Computed values

We ran r²SCAN-D4/SMD//B3LYP-D4 on H2F3⁻-mediated Si–N bond breaking in the Si(NHSiH3)(NH2)2-NHSiH3 cluster model of silicon nitride in water (3 further explicit waters, etchant at 1 mol/L, associative path) (remark: this method missed its lab check) and found that its ΔG(separated reactants → adduct IM3) at 25 °C is -74.9 kJ mol⁻¹, its Gibbs free energy of the fourth intermediate (adduct) relative to the separated reactants at 25 °C is -49.5 kJ mol⁻¹, its ΔG‡ of TS5 measured from the separated reactants (H-transfer step, 25 °C) is -44.7 kJ mol⁻¹, its Gibbs free energy of the fifth intermediate (adduct) relative to the separated reactants at 25 °C is -46.0 kJ mol⁻¹, its Gibbs energy of the sixth activated complex (Si-N cleavage) minus the summed Gibbs energies of the isolated reactants at 25 °C is -37.5 kJ mol⁻¹ and its G_rel of the product complex (25 °C, reference: infinitely separated reactants) is -86.3 kJ mol⁻¹.
We ran LDA on r²SCAN+rVV10 geometries on a Pca2_1 ZrO2 (100) slab in vacuum (6 cation layers) (polar axis c, 1×2 cell, bare, doped with 1 N for O and 1 F for O per 51 Å² cell, dopants in the outermost cation layer) (remark: not checked against measurements) and found that its E_sol(N), HF and NH3 consumed, H2O released is 0.942 eV per N and its change in E_vac(dopant side) − E_vac(far side) due to doping is -0.38 eV.
We ran LDA on r²SCAN+rVV10 geometries on a wurtzite-type Al0.67Sc0.33N(0001) capacitor with Ti-terminated TiN(111) electrodes at zero bias (8 cation planes thick, ordered alloy with zigzag chains of the rarer cation, rock-salt TiN strained to fit the film, single domain, with Y in place of all the outermost cations at its top interface, polarized away from the top interface) (remark: not checked against measurements; the electrode is strained by up to 5.6%; carriers spilled into the film in r2SCAN+rVV10, so barriers and fields reflect a pinned band edge, not the interface) and found that its top-contact Schottky barrier for electrons minus that of the stoichiometric contact is -1.26 eV.
When Ru(acac)2(CO)2 adsorbed on Al-terminated RuAl(100) precovered with 2.5 CH3 per nm² (1.61 nm² cell, acac: acetylacetonate) is calculated with rev-vdW-DF2 (remark: this method missed its lab check on clean surfaces), the E_ads (negative if bound) is -4.43 eV and the adsorption energy relative to that on the clean surface (positive = destabilized) is 0.08 eV.
We ran LAK on r²SCAN geometries on an O atom (bonded to 1 Ga and 2 Zn; 2.97 Å from the defect) at an O vacancy (charge 0; the missing O was bonded to 1 Ga and 3 Zn; nearest metals Zn at 1.6 Å, Ga at 1.7 Å, Zn at 2.3 Å, Zn at 2.5 Å and In at 3.2 Å) in amorphous In-Ga-Zn oxide (In:Ga:Zn = 3:2:1) (remark: such values missed their lab check; a learned potential made the glass) and found that its C_Q (e²qQ/h) of ¹⁷O is 4.34 MHz.
When aluminum incorporated on the zinc sublattice in ZnSe (in its lowest form at each charge) is calculated with HSE (remark: not checked against measurements), the isotropic elastic dipole in charge state +1 with the Fermi level at the VBM (positive for lattice expansion) is 1.2 eV.
When H interstitial in amorphous In-Hf-O (In:Hf = 5:1) is calculated with DD-PBE0 (remark: a learned potential made the glass; not checked against measurements; some of its traps are shallow in r2SCAN, and may ionise in a larger cell), the std. dev. across sites of the relative energy of OH with two neighboring trapped electrons vs. the hydride (charge -1) is 0.40 eV.
When the dissociation of Ta(CH3O)(NH3)* into Ta(CH3O)(NH2)* and H* on N-terminated ε-TaN(10-11) is calculated with RPBE//rev-vdW-DF2 (remark: this method puts whole depositions too far uphill), the ΔE_r (each adsorbed species calculated separately) is -1.41 eV.
We ran r²SCAN+rVV10 on a gain peak (mostly the C-O stretch of CO bonded to Ru) in the infrared difference spectrum (after less before, reacting groups only, field normal to the surface, 20 cm-1 line width) of the step Ru(chd)(CO)3 → Ru(chd)(CO)2* + CO (chd = 1,3-cyclohexadiene) on surface-hydroxylated α-Al2O3(0001) with bridge-bonded OH at an areal density of 15.3 nm⁻² (1.4 nm² cell) (remark: not checked against measurements; the product may have lower forms) and found that its IR band strength gained per cell, quoted for a single line with the same peak height is 9.7 km/mol.
When the Ni(dmap)2 → Si2H6 thermal ALD cycle for NiSi on (010) NiSi terminated by both Ni and Si (axes b < a < c) (doses: 10 Pa for 2 s then 100 Pa for 10 s, with 5 s purges, dmap: 1-dimethylamino-2-propoxide) is calculated with a mean-field microkinetic model on r²SCAN+rVV10//rev-vdW-DF2 (worse than guessing on published processes) (remark: this model missed its lab check; growth from the precursor alone may be false; the precursor already loosens a ligand as it lands; the model has no sink for the precursor's carbon, so any that stays limits growth; saturation is unsure, as dense layers rebuild the surface; unlimited, CVD-like growth from an endless supply of gas, off the film's composition, with solid SiO2 favoured; the amount may depend on the film's assumed reach), the net growth per cycle (GPC) of Ni at 100 °C is 33 atoms/nm² and the net growth per cycle (GPC) of Si at 100 °C is 66 atoms/nm².
When the gas-phase dissociation RhCp(CO)(thf)⁻ (in loosely held pieces) → RhCp(thf)⁻ (as loosely held pieces) + CO (thf: tetrahydrofuran) is calculated with ωB97M-V//ωB97X-D3(BJ) (remark: not checked against measurements; a ground state's spin is unsure), the dissociation energy D_0 is 2.73 eV.
We ran harmonic transition-state theory on rev-vdW-DF2 on transfer of the cyclo-CCHCHCHCHCH ligand from the W adatom of W(cyclo-CCHCHCHCHCH)* to the W(110) surface (remark: this method missed its lab check on barriers) and found that its log10 k_b (s⁻¹ per site, unit coverages) at 300 °C is 9.6.
When the reaction Zr-O-H* + LaCp3 → Zr-O-La(C5H5)2* + CpH (next cycle's ligand exchange; following O-H* + ZrCl4 → O-ZrCl3* + HCl and then O-ZrCl3* + H2O → O-ZrCl2(OH)* + HCl and then O-ZrCl2(OH)* + H2O → O-ZrCl(OH)2* + HCl and then O-ZrCl(OH)2* + H2O → O-Zr(OH)3* + HCl; the grafted Zr is bonded to one O and one OH of the surface) on α-cristobalite SiO2(101) with 4.9 single silanols per nm² (1.63 nm² cell) is calculated with r²SCAN+rVV10, the saddle-point distance R(H···C) of the bond formed in the reaction is 1.35 Å, the saddle-point distance R(La···O) of the bond formed in the reaction is 2.41 Å, the saddle-point distance R(O···H) of the bond broken in the reaction is 1.32 Å, the La-C distance at the transition state (a bond that the reaction breaks, shortest of 5) is 2.92 Å, the La-C distance at the transition state (a bond that the reaction breaks, longest of 5) is 3.03 Å and the lower bound on the imaginary barrier frequency ω‡ is 1113 cm^-1.
We ran PBEsol (partly with r²SCAN force constants) + T-matrix on Au on C's site in 4H-SiC (space group P63mc) (4H polytype, hexagonal (h) C site, charge +1) (remark: not checked against measurements; the defect's scattering is probably a little low; a charged defect's resonance can depend on the cell's size; from a small supercell, whose images affect the defect strongly) and found that its f_res,min from the phonon scattering phase shifts, sharp or broad resonance is 1.5 THz.
We ran LAK on r²SCAN geometries on an O atom (bonded to 2 In and 1 Ga; 2.97 Å from the defect) at an O vacancy with one H 2.4 Å away (charge -1; as H on metal; the missing O was bonded to 1 In and 2 Ga; the metals nearest to the vacant site are Ga at 1.3 Å, In at 1.9 Å, Ga at 2.2 Å, Ga at 3.6 Å and In at 3.6 Å) in In-Ga-O in the amorphous phase (In:Ga at. ratio 1:1) (remark: such values missed their lab check; a learned potential made the glass; metals trap two of the electrons, and in HSE06 such forms are almost never as stable as charge +1) and found that its C_Q (e²qQ/h) of ¹⁷O is 5.20 MHz.
We ran rev-vdW-DF2 on Al(CH3) adsorbed on Al/Ni-terminated NiAl(110) precovered with 5.3 Al(CH3) per nm² (0.94 nm² cell) and found that its net Bader charge of the adsorbate is 0.89 e, its work-function difference between the surface with and without the adsorbate is -0.01 eV and its upper end of the adsorbate's harmonic vibrational spectrum is 3014 cm^-1.
We ran HSE06 ΔSCF on r²SCAN geometries on the vacancy-sulfur pair (Va_Ga–S_O) in monoclinic Ga2O3 (charge -3, on the Ga site with 4 O at 1.84 to 1.87 Å, the Ga site with 4 O at 1.84 to 1.87 Å, the Ga site with 4 O at 1.84 to 1.87 Å and the O site with 3 Ga at 1.84 to 1.94 Å, atom: O with 3 Ga at 1.89 to 1.93 Å, 2.0 Å from the defect) (remark: such values missed their lab check) and found that its O 1s core-level shift relative to the same site in the perfect crystal is -2.03 eV and its O 1s BE shift referenced to the mean over O sites in the pristine host is -1.93 eV.
We ran ωB97M-V/SMD//B3LYP-D4 on the intermediate in the aqueous oxidation of the Si-Si bond of SiF3-SiH3 (a cluster model of silicon) by H2O2 with HF (3 further explicit waters, etchant at 1 mol/L, its parts already together, multistep oxidation; at this point: adduct) and found that its Wiberg bond index of the Si–Si bond to the leaving group is 0.86, its net atomic charge of the silicon centre from intrinsic atomic orbitals is 1.65 e, its intrinsic atomic orbital (IAO) charge of the departing silicon is 0.29 e and its WBI(Si–O, new bond) is 0.52.
When the oxidation of GeH(SiH3)2–SiH3 (SiGe model cluster) at the Ge–Si bond by CH3COOOH(aq) (3 further explicit waters, etchant at 1 mol/L, one-step oxidation) is calculated with LC-ωPBE-D3(BJ)/SMD//B3LYP-D4 (remark: this method missed its lab check), the Gibbs energy of the transition state relative to the separated reactants (Ge-O forms, Si-O forms, Ge-Si breaks, O-O breaks and 4 H transfers, 25 °C) is 123.0 kJ mol⁻¹.
When W(CO)6 adsorbed on bare Cu(100) (coverage 0.99 per nm², reacted: split into WC5O5 (on Cu) and CO (on Cu), 1 W-C bond opened) is calculated with rev-vdW-DF2 (remark: the same calculation in r2SCAN+rVV10 missed its lab check; other products may be lower), the reactive adsorption energy relative to the gas-phase molecule (negative = exothermic) is -1.82 eV.
When GaSb (space group F-43m) (in shear on (110) along [1-10], other stresses relaxed) is calculated with r²SCAN, the stored elastic energy under 1.4% shear deformation is 0.4 meV atom⁻¹, the stored elastic energy under 3.5% shear deformation is 2.7 meV atom⁻¹, the stored elastic energy under 7% shear deformation is 10.8 meV atom⁻¹, the stored elastic energy under 10.5% shear deformation is 24.1 meV atom⁻¹, the stored elastic energy under 14% shear deformation is 42.2 meV atom⁻¹ and the stored elastic energy under 17.5% shear deformation is 64.8 meV atom⁻¹.
We ran rev-vdW-DF2//r²SCAN+rVV10 on the removal of one surface atom as WO2Br2(g) on initially bare monoclinic WO3(001), after replacing 1.8 O per nm² by 2 Br each (1.08 nm² cell) (remark: not checked against measurements; an upper bound) and found that its lowest removal energy found among the sites, with any ligands supplied by the surface is 3.16 eV.
We ran RPBE//rev-vdW-DF2 on the Ru(0001) surface step CH3OH(a) → CH2OH(a) + H(a) (1.9 MeCp/nm² preadsorbed) (1.59 nm² cell) and found that its activation energy from the adsorbed reactant is 0.88 eV and its reverse reaction barrier with respect to separately adsorbed products is 0.81 eV.
We ran r²SCAN+rVV10//rev-vdW-DF2 on Si-terminated PtSi(011) (axes b < a < c) precovered with 5.7 F per nm² with one more adsorbed F atom (1.58 nm² cell) (remark: the same calculation in rev-vdW-DF2 missed its lab check on clean surfaces; the surface itself rearranges; the layer rearranges into a lower form than its reference) and found that its E_ads (negative if bound) is -4.55 eV and its adsorption energy relative to that on the clean surface (positive = destabilized) is 1.15 eV.
We ran r²SCAN on r²SCAN+rVV10 geometries on an N atom (in C2H6N; bonded to 2 C, and to Si of the surface) of reacted Sn(NMe2)4 (split into C6H18FN3Sn (with F from the slab, with no bond to the surface) and C2H6N (on Si)) on silicon (100) surface in the 2×1 reconstruction with one fluorine atom bonded to each dimer atom (coverage 0.85 per nm²) (remark: other products may be lower) and found that its Bader charge on N in the ground state is -1.54 e, its final-state partial charge on N from Bader analysis, including the charge of the core hole is -1.35 e and its Bader electrons gained by the adsorbate upon core-hole creation (overestimates the charge transfer) is 0.23.
When an N vacancy with added H near the interface of SiO2 on the polar faces of GaN (5.9 Å into the GaN from interface 2, the N face, (000-1), of GaN against SiO2) is calculated with r²SCAN (remark: one site in one model; an unsure charge correction; the passivant doesn't stay bonded at the defect; its depth differs with its charge; not checked against measurements), the energy gain on capture of a free H atom (positive if bound) without change of the charge state +3 is 2.60 eV.
When gold incorporated on the aluminum sublattice in ordered In0.75Al0.25As (space group P-43m) (an ordered alloy) is calculated with G0W0 from r²SCAN + r²SCAN+rVV10 relaxation energies (remark: spin-orbit coupling matters here, and is left out; less sure for a partly filled d or f shell; a lower state may be missing; not converged with the cell's size; not checked against measurements), the acceptor ionization energy (0/1-) is 0.56 eV.
We ran ωB97M-V/SMD//B3LYP-D4 on the aqueous cleavage of the Si-Si bond of Si(SiH3)F2-SiH3 (a cluster model of silicon) by OH⁻ (2 further explicit waters, etchant at 1 mol/L, associative path) (remark: this method missed its lab check; no saddle was found, so a constrained structure stands in for it) and found that its ΔE‡_el (separated reactants → TS1, Si-O bond formation) is -21.7 kJ mol⁻¹.
We ran r²SCAN-D4/SMD//B3LYP-D4 on the wet-etch step in which aqueous NH2O⁻ breaks the Ge-H bond of SiGe (modeled as the cluster GeH2(SiH3)-H) (3 further explicit waters, etchant at 1 mol/L, associative path) (remark: this method missed its lab check) and found that its G_rel of the reactant complex (RC) at 25 °C, with the infinitely separated reactants set to zero is 29.1 kJ mol⁻¹, its free energy of the adduct intermediate relative to the isolated reactants at 25 °C is 79.7 kJ mol⁻¹, its ΔG_TS2 (Ge-H breaking + H transfer, T = 25 °C, relative to the free reactants) is 110.5 kJ mol⁻¹ and its G_rel of the product complex (25 °C, reference: infinitely separated reactants) is 21.6 kJ mol⁻¹.
When an O vacancy with added H near the interface of amorphous HfO2 on amorphous SiO2 (5.5 Å into the amorphous HfO2 from interface 1) is calculated with HISS (remark: one site in one model; the passivant doesn't stay bonded at the defect; the same calculation in HSE06 missed its lab check), the (+3/+1) charge transition level above the a-HfO2 VBM is 3.45 eV.
When Si–Si bond scission by NH2O⁻ in water for the silicon model cluster Si(SiH3)3–SiH3 (3 further explicit waters, etchant at 1 mol/L, associative path) is calculated with r²SCAN-D4/SMD//B3LYP-D4 (remark: this method missed its lab check), the ΔG‡(25 °C, largest rise from reactants or any earlier minimum) is 93.6 kJ mol⁻¹ and the decadic logarithm of the Eyring–Polanyi rate per bond in s⁻¹ at 25 °C with etchant at 1 mol dm⁻³ is -3.6.
We ran r²SCAN on interstitial Cu at the Σ3 (112)[1-10] symmetric tilt grain boundary in rock-salt TiN (most stable site, one solute atom per 0.88 nm²) and found that its minimum Cu-N distance from the solute is 1.94 Å, its minimum Cu-Ti distance from the solute is 2.57 Å, its atoms-in-molecules (AIM) charge of the Cu solute atom is 0.42 e and its Voronoi volume of the Cu solute is 9.6 Å^3.